DFT results

| Formula | Case | Functional | Remark | Reaction energy with each species adsorbed separately [eV] |
|---|---|---|---|---|
| decomposition of surface-bound Rh(CH2CHCH2)2 to surface-bound Rh(CH2CHCH2)(CH2CHCH) and hydrogen adatom on Rh(100) | - | rev-vdW-DF2 | this method puts whole depositions too far uphill | -0.20 |
| reaction N2H4* → NH2NH* + H* on Ru(0001) precovered with 1.3 DMBD per nm² | 1.59 nm² cell, dmbd: 2,3-dimethylbutadiene | rev-vdW-DF2 | not checked against measurements | -0.75 |